Simulation summary

| Formula | System | Functional | Shortest bond of La (at its best place at the wall) [Å] | Bader charge of La (at its best place at the wall) [e] | Shortest bond of La (in its preferred domain) [Å] | Bader charge of La (in its preferred domain) [e] |
|---|---|---|---|---|---|---|
| La-doped 180° (100) domain wall (La on the Hf site) in the polar orthorhombic Pca2_1 phase of Hf₀.₅Zr₀.₅O₂ | tetragonal pattern preserved, polar layers aligned, layered cation ordering alternating along c, charge state -1, defect at (0, 0, 0) in the nonpolar parent cell, one defect per 51 Å² of wall area | r2SCAN+rVV10 | 2.24 | 2.14 | 2.21 | 2.14 |